| compound | space group | system | theory | longest distance from Cd to its first shell of neighbours [Å] | mean transverse strain [%] |
|---|---|---|---|---|---|
| monoclinic ordered Cd0.5Hg0.5S | #8 | under uniaxial strain of +1% in the [100] direction | r2SCAN meta-GGA | 2.558 | -0.373 |